Simulation summary

V_O near the SiO2/4H-SiC interface, polar (0001) and (000-1) faces, 0.7 Å into the amorphous SiO2 from interface 2, the C face, (000-1), of 4H-SiC against SiO2, at a site bonded to 1 C + 1 Si; r2SCAN (remark: one site in one model; shallow levels aren't counted); stable charge across the gap of 4H-SiC: 0.00 e